Calculated properties

Y,Sc-codoped t-HfO2 (P42/nmc) with 6.25% Y and 6.25% Sc on the cation sublattice and 3.12% of O sites vacant for charge compensation, zero external stress, random alloy modelled by one Hf28Y2Sc2O62 SQS by r2SCAN+rVV10 (remark: the tetragonal cell is distorted, and is tetragonal only on average) => average effective coordination number of Y 7.3, mean bond length around Y 2.307 Å, average effective coordination number of Hf 6.7, mean bond length around Hf 2.133 Å, average effective coordination number of Sc 6.4, mean bond length around Sc 2.154 Å